compound	system	functional	remark	result
amorphous SiO2 with 2.1 OSiMe3 and 2.1 OH per nm²	-	PBEsol ΔSCF on r2SCAN+rVV10 geometries	its lab check passed, but had no case like this; one small patch, and a learned potential made the glass; the surface is metastable, as it has a lower form	vacuum-referenced Si 2p3/2 XPS binding energy of the interior component at a depth of roughly 7 Å (calibrated to a single measured peak) 108.13 eV; vacuum-referenced O 1s XPS binding energy of the interior component at a depth of roughly 7 Å (calibrated to a single measured peak) 537.54 eV
Si(100)-2×1 surface saturated with H–Si–Si–OH dimers, all oriented the same way within a row	surface Si atom (bonded to O and 2 Si, and to O of the adsorbate; 1.4 Å below the adsorbate-free surface's top heavy atom) beside reacted benzaldehyde (inserted into a surface Si-Si bond), coverage 0.85 per nm²	HSE06 ΔSCF on r2SCAN+rVV10 geometries	its lab check passed, but had no case like this; other products may be lower	Si 2p3/2 core-level binding energy (CLBE, from the surface's pre-adsorption vacuum level, aligned to one measured peak) 105.32 eV; ΔEB(Si 2p3/2) relative to the substrate line 1.64 eV
β-Si3N4(0001) with 6.0 OH and 6.0 NH per nm²	-	r2SCAN ΔSCF on r2SCAN+rVV10 geometries	its lab check passed, but had no case like this; the surface is metastable, as it has a lower form	vacuum-referenced Si 2p3/2 XPS binding energy of the interior component at a depth of roughly 4 Å (calibrated to a single measured peak) 107.09 eV; vacuum-referenced N 1s XPS binding energy of the interior component at a depth of roughly 4 Å (calibrated to a single measured peak) 402.82 eV
bare CoSi2(111), ending in a Si-Co-Si trilayer	surface Si atom (bonded to 3 Co and 3 Si, and to C of the adsorbate; 0.1 Å below the adsorbate-free surface's top heavy atom) beside intact adsorbed pyrrole, coverage 0.91 per nm²	PBEsol ΔSCF on r2SCAN+rVV10 geometries	its lab check passed, but had no case like this	Si 2p3/2 BE (vs. EF, one-point calibration to experiment) 99.40 eV; ΔEB(Si 2p3/2) relative to the substrate line -0.17 eV
bare NiSi(010), in the setting Pnma, whose b is the shortest axis	surface Si atom (bonded to 4 Ni and Si, and to Sn of the adsorbate; 0.1 Å above the adsorbate-free surface's top heavy atom) beside reacted SnCl4 (split into Cl2Sn (on Ni and Si) and 2 × Cl (on Si)), coverage 0.89 per nm²	r2SCAN ΔSCF on r2SCAN+rVV10 geometries	its lab check passed, but had no case like this; the thin slab distorts; the surface is metastable, as it has a lower form; other products may be lower	Si 2p3/2 BE (vs. EF, one-point calibration to experiment) 98.87 eV; ΔEB(Si 2p3/2) relative to the substrate line -0.70 eV; Si 2p3/2 XPS shift due to initial-state effects, measured from the substrate's own peak -0.54 eV; final-state relaxation term in BE(Si 2p3/2) − BE(substrate Si 2p3/2) -0.16 eV
bare TiSi2 (001) substrate (C54 phase)	Si atom (bonded to H and 3 C) of intact adsorbed SiHMe3, coverage 0.64 per nm²	r2SCAN ΔSCF on r2SCAN+rVV10 geometries	its lab check passed, but had no case like this; the thin slab distorts; the surface is metastable, as it has a lower form; at best metastable, as a reacted form is lower	Si 2p3/2 BE (vs. EF, one-point calibration to experiment) 101.31 eV; ΔEB(Si 2p3/2) relative to the substrate line 2.34 eV; Si 2p3/2 XPS shift due to initial-state effects, measured from the substrate's own peak 0.67 eV; final-state relaxation term in BE(Si 2p3/2) − BE(substrate Si 2p3/2) 1.67 eV